{"formula": "Ta(NH)F₂* + H* → Ta(NH)F* + HF* on the N-terminated ε-TaN(101̄1) surface", "xc": "r2SCAN+rVV10//rev-vdW-DF2", "remark": "the same calculation in rev-vdW-DF2 missed its lab check; freeing the products takes more than this barrier; only an estimate, as no saddle converged; a reactant or product has no intact minimum", "transition-state energy relative to the separately adsorbed reactants [eV]": 3.17}
{"formula": "gaseous triethoxyphosphine (P(OEt)3)", "case": "C atom (bonded to 3 H and C; one of 3 alike), isolated molecule", "xc": "r2SCAN ΔSCF on r2SCAN+rVV10 geometries", "EB(C 1s) (E_vac = 0, calibrated to one experimental line) [eV]": 290.67, "EB(C 1s) − EB(C 1s of C bonded to 4 H in gas-phase CH₄) [eV]": -0.17, "C 1s CLS in the initial-state approximation, relative to C bonded to 4 H in an isolated CH₄ molecule [eV]": 0.38, "final-state contribution to the C 1s core-level shift relative to C bonded to 4 H in gas-phase CH₄ [eV]": -0.55}
{"formula": "tantalum arsenide (TaAs)", "sg": "I4₁md", "case": "freestanding [110]-oriented nanowire, 0.8 nm in diameter,, 14-atom Ta₇As₇ repeat unit", "xc": "r²SCAN", "remark": "partly reconstructed from the ideal cut", "mean bond-length relaxation (d_relaxed − d_ideal)/d_ideal from the ideal cut [%]": 12.7, "largest center-to-center distance between atoms across the nanowire [Å]": 7.6}
{"formula": "Lu₂CoGa₈ intermetallic", "sg": "P4/mmm", "case": "structure optimized with r2SCAN", "xc": "r2SCAN + SOC + Boltzmann transport with a constant relaxation time", "remark": "the same calculation in r2SCAN missed its lab check on Hall coefficients for a constant mean free path; so anisotropic that a polycrystal's value can lie far from the mean", "weak-field ordinary Hall coefficient at 295 K with the magnetic field along the a axis [×10⁻¹⁰ m³/C]": -0.840, "normal Hall coefficient at 295 K in a weak magnetic field parallel to c (negative for n-type conduction) [×10⁻¹⁰ m³/C]": -3.50, "ordinary ⟨RH⟩ (295 K, B → 0, orientation average) [×10⁻¹⁰ m³/C]": -1.73}